{"formula": "wurtzite-structure (B4) CoO(0001) with 5.7 bridging OH per nm², standing in for the native oxide of cobalt", "case": "reaction [C4H9O3P]H* + MoCl5 → [C4H9O3P]MoCl4* + HCl at a full inhibitor layer of butylphosphonic acid (bound by BuPO3H2 → PC4H10O3* + H*; 2.8 per nm²), 1.40 nm² cell", "xc": "r2SCAN+rVV10", "remark": "not checked against measurements; a chelated product may be lower", "reaction energy (from the separated reactants to the adsorbed products) [eV]": -1.23}
{"formula": "amorphous HfO2 with 6.7 OH per nm²", "case": "reaction O-H* + Hf(OiPr)4 → O-Hf(OiPr)3* + iPrOH (Hf(OiPr)4 = tetraisopropoxohafnium) at a full inhibitor layer of bis(dimethylamino)dimethylsilane (bound by SiMe2(NMe2)2 + H* → SiC4H12N* + C2H7N; 1.7 per nm²), 1.19 nm² cell, gas at 10 Pa", "xc": "transition-state theory on rev-vdW-DF2//r2SCAN+rVV10", "remark": "not checked against measurements; a surface atom is drawn up, over an unknown barrier; crowded by its periodic images; from a constrained structure, not a true saddle; one patch of a glass that a learned potential made; the top may be a constrained point on the way into the layer; with estimated vibrations", "Arrhenius activation energy of the reaction from the adsorbed state (250 °C) [eV]": 1.30, "log10 of the rate constant of the reaction from the adsorbed state in s⁻¹ (250 °C)": -1.2}
{"formula": "W(110) + (2×1)-O(3-fold hollow) at θ = 1/2", "case": "bis(ethylcyclopentadienyl)ruthenium adsorbed on a full inhibitor layer of (dimethylamino)trimethylsilane (bound by SiMe3(NMe2) → SiC3H9* + C2H6N*; 1.2 per nm²), less one molecule per cell,, 1.70 nm² cell", "xc": "transition-state theory on optB88-vdW//r2SCAN+rVV10", "remark": "not checked against measurements; with estimated vibrations", "Arrhenius activation energy of molecular desorption (250 °C) [eV]": 1.21, "log10 of the rate constant of molecular desorption in s⁻¹ (150 °C)": 3.8, "log10 of the rate constant of molecular desorption in s⁻¹ (250 °C)": 6.5, "log10 of the rate constant of molecular desorption in s⁻¹ (350 °C)": 8.4}
{"formula": "clean Cu(111) surface", "case": "tricarbonyl(1,3-cyclohexadiene)ruthenium adsorbed on a full inhibitor layer of aniline (bound by aniline → C6H6N* + ½ H2; 5.4 per nm²), less one molecule per cell,, 1.48 nm² cell", "xc": "transition-state theory on optB88-vdW//r2SCAN+rVV10", "remark": "not checked against measurements; with estimated vibrations", "log10 of the rate constant of molecular desorption in s⁻¹ (150 °C)": 11.5, "log10 of the rate constant of molecular desorption in s⁻¹ (250 °C)": 12.8}
{"formula": "bare NiSi(010) surface, indexed in Pnma with b as the shortest axis", "case": "reaction RuCp2 → Ru(C5H5)* + C5H5* (RuCp2 = bis(cyclopentadienyl)ruthenium), 1.13 nm² cell", "xc": "optB88-vdW//r2SCAN+rVV10", "remark": "r2SCAN+rVV10 missed its lab check on barriers; a higher saddle may lie on the way; a structure isn't fully relaxed; crowded by its periodic images; the path was followed in a higher electronic state; the slab has a lower form", "transition-state energy (relative to the separated reactants) [eV]": -0.61}
{"formula": "TiN (100), bare", "case": "reaction SiMe2(nOct)(NMe2) → SiMe2(nOct)* + NMe2* (SiMe2(nOct)(NMe2) = (dimethylamino)dimethyl(octyl)silane), 1.78 nm² cell", "xc": "rev-vdW-DF2//r2SCAN+rVV10", "remark": "r2SCAN+rVV10 missed its lab check on barriers", "transition-state energy (relative to the separated reactants) [eV]": -0.04}
{"formula": "amorphous Al2O3 film surface with an areal OH density of 7.2/nm²", "case": "(cyclopentadienyl)indium adsorbed on a full inhibitor layer of (dimethylamino)trimethylsilane (bound by SiMe3(NMe2) + H* → SiC3H9* + C2H7N; 2.7 per nm²), less one molecule per cell,, 1.11 nm² cell, gas at 10 Pa", "xc": "transition-state theory on r2SCAN+rVV10", "remark": "not checked against measurements; one patch of a glass that a learned potential made; the slab has a lower form; with estimated vibrations", "log10 of the equilibrium fractional coverage by the intact molecule, ignoring reactions (250 °C)": -4.6}
{"formula": "bare cubic TaN(100), distorted", "case": "reaction butanal → C4H7O* + H* (by C-H scission, with the H going to the surface's N), 1.54 nm² cell", "xc": "RPBE//r2SCAN+rVV10", "remark": "not checked against measurements; its electronic state is in doubt; the ideal slab's distortion is peculiar to this cell", "reaction energy (from the separated reactants to the adsorbed products) [eV]": 0.12}
{"formula": "Cu2O(100) with 5.6 bridging OH per nm² (a model of copper's native oxide)", "case": "reaction Ru(EtCp)2 → C14H17Ru* + H* (by C-H scission, and then H2O leaves to the gas; Ru(EtCp)2 = bis(ethylcyclopentadienyl)ruthenium) at a full inhibitor layer of 3-hexyne (bound by hexyne + H* → C6H11*; 2.8 per nm²), 1.43 nm² cell, gas at 10 Pa", "xc": "transition-state theory on HSE06-D3(BJ)//r2SCAN+rVV10", "remark": "not checked against measurements; from a constrained structure, not a true saddle; the highest top is that of the by-product's leaving; with estimated vibrations", "Arrhenius activation energy of the reaction from the adsorbed state (250 °C) [eV]": 2.59, "log10 of the rate constant of the reaction from the adsorbed state in s⁻¹ (250 °C)": -10.9, "log10 of the reaction probability per collision (250 °C)": -23.0}
{"formula": "clean Ru(0001) surface", "case": "reaction [C4H9S]* + CoCp2 → C5H5* + [C4H9S]Co(C5H5) (CoCp2 = bis(cyclopentadienyl)cobalt) at a full inhibitor layer of butanethiol (bound by BuSH → C4H9S* + ½ H2; 5.7 per nm²), less one molecule per cell,, 1.57 nm² cell, gas at 10 Pa", "xc": "transition-state theory on rev-vdW-DF2//r2SCAN+rVV10", "remark": "not checked against measurements; from a constrained structure, not a true saddle; the separated products may be too high; the true top may be higher; with estimated vibrations", "log10 of the net rate per site in s⁻¹, ignoring competing reactions (150 °C)": -18.7, "log10 of the net rate per site in s⁻¹, ignoring competing reactions (250 °C)": -15.3, "log10 of the net rate per site in s⁻¹, ignoring competing reactions (350 °C)": -12.9}
{"formula": "Si(100)-(2×1), with one H on each dimer atom, carrying the product of Ru(chd)(CO)3 → Ru(chd)(CO)2* + CO", "case": "H2 adsorbed, 1.18 nm² cell", "xc": "r2SCAN+rVV10", "remark": "not checked against measurements", "molecular adsorption energy (negative if bound) [eV]": -0.06}
{"formula": "model ruthenium native oxide, disordered RuO2 on Ru(0001), OH density 3.8 per nm²", "case": "reaction Ru(EtCp)2 → C14H17Ru* + H* (by C-H scission; Ru(EtCp)2 = bis(ethylcyclopentadienyl)ruthenium), 1.57 nm² cell, gas at 10 Pa", "xc": "transition-state theory on optB88-vdW//r2SCAN+rVV10", "remark": "r2SCAN+rVV10 missed its lab check on sticking probabilities; an approximate top, which may be no true saddle; its electronic state is in doubt; one patch of a glass that a learned potential made", "Arrhenius activation energy of the reaction from the adsorbed state (250 °C) [eV]": 0.65, "log10 of the rate constant of the reaction from the adsorbed state in s⁻¹ (250 °C)": 6.4, "log10 of the reverse rate constant in s⁻¹ (250 °C)": 1.5, "log10 of the forward rate per site in s⁻¹, ignoring the reverse reaction (250 °C)": 4.0}
{"formula": "a-WO3 with 4.1 OH/nm² (W native oxide model)", "case": "reaction MoCl5 → MoCl4* + Cl* at a full inhibitor layer of 3-hexyne (bound by hexyne + H* → C6H11*; 2.7 per nm²), less one molecule per cell,, 1.46 nm² cell", "xc": "r2SCAN+rVV10", "remark": "one patch of a glass that a learned potential made", "reacting Mo-O distance at the transition state [Å]": 2.86, "reacting Cl-W distance at the transition state [Å]": 4.99, "reacting Mo-Cl distance at the transition state [Å]": 2.30, "reacting O-W distance at the transition state [Å]": 1.72}
{"formula": "amorphous InGaZnO4 film surface with an areal OH density of 6.9/nm²", "case": "reaction [C6H5N]H* + Ru(EtCp)2 → [C6H5N]Ru(EtCp)* + EtCpH (Ru(EtCp)2 = bis(ethylcyclopentadienyl)ruthenium) at a full inhibitor layer of aniline (bound by aniline + OH* → C6H6N* + H2O; 4.3 per nm²), less one molecule per cell,, 1.16 nm² cell", "xc": "r2SCAN+rVV10", "remark": "not checked against measurements; a higher saddle may lie on the way; crowded by its periodic images; one patch of a glass that a learned potential made; the slab has a lower form", "activation barrier (from the adsorbed state) [eV]": 4.27}
{"formula": "SiO2(101) (α-cristobalite, 4.9 surface Cl/nm²)", "case": "tetrakis(ethylmethylamido)hafnium adsorbed, 1.63 nm² cell", "xc": "transition-state theory on ωB97M-V//r2SCAN+rVV10", "remark": "not checked against measurements", "log10 of the rate constant of molecular desorption in s⁻¹ (150 °C)": 11.0, "log10 of the rate constant of molecular desorption in s⁻¹ (250 °C)": 12.6}
{"formula": "NiAl (110), bare", "case": "reaction [C4H9S]* + MoO2Cl2 → Cl* + [C4H9S]MoO2Cl at a full inhibitor layer of butanethiol (bound by BuSH → C4H9S* + ½ H2; 6.5 per nm²), 0.92 nm² cell, gas at 10 Pa", "xc": "transition-state theory on optB88-vdW//r2SCAN+rVV10", "remark": "not checked against measurements; a lower path may exist; an inhibitor lifts off the surface, over an unknown barrier; from a constrained structure, not a true saddle; includes a rearrangement of the surface; the top may be a constrained point on the way into the layer; with estimated vibrations", "log10 of the rate constant of the reaction from the adsorbed state in s⁻¹ (400 °C)": -0.1, "log10 of the reaction probability per collision (400 °C)": -12.5}